First-principles data

Crystal, Space group, Case, Method, Remark, ω_max(Γ) [cm^-1]
Hf₄C₂AsSe, P-6m2, -, PET-MAD-S 1.6 (machine-learned potential), without LO-TO splitting, 548
Au2AgZn, P4/mmm, -, PET-OMAD-S (machine-learned potential), without LO-TO splitting, 179
CdZn3S3Te, P3m1, -, DFT-PBEsol, without LO-TO splitting, 331
L12 TiRh₃, -, uniaxial strain ε = -3% along [111], HSE03, without LO-TO splitting, 258
A15 vanadium-gallium, -, under +5.4% shear between [110] and [001], HISS, "doubtful: the cells may differ in a second way, such as a distortion that only some of them made, so their differences needn't come from the stated change; without LO-TO splitting", 311
L12 TiCo₃, Pm-3m, "-3.6% (111) biaxial strain, out-of-plane dimension fixed", MEAM (force field), without LO-TO splitting, 324
GdAgGa₂Al, I-4m2, -, DFT-HSE06, without LO-TO splitting, 266
MgCd₂ZnSO₃, Pm, "+1.6% strain along [010], no Poisson relaxation", HSE12s, without LO-TO splitting, 533
ReRh₂, Cmcm, "+2% (010) biaxial strain, out-of-plane dimension fixed", SevenNet-0 (machine-learned potential), without LO-TO splitting, 173
Mg₃GeO, Pm-3m, -, vdW-DF2, without LO-TO splitting, 383
nickel digermanide, Pnnm, -, DFT-HSE06, without LO-TO splitting, 277
InAsS, P2₁/m, uniaxial strain ε = +1.6% along [100], DFT-r2SCAN, without LO-TO splitting, 296